Within HSE06 (partly with r2SCAN force constants) + T-matrix and Boltzmann transport, substitutional B on the C site in 3C-carborundum in F-43m, cubic (q = -1, without phonon-carrier scattering) (remark: the same calculation in r2SCAN missed its lab check on dopants that give free carriers; the defect's scattering is probably a little low; the change in the bonds probably reaches beyond the atoms calculated) is found to have a defect density required to reduce the lattice thermal conductivity by 10% at 300 K of 8.9e+19 per cm³.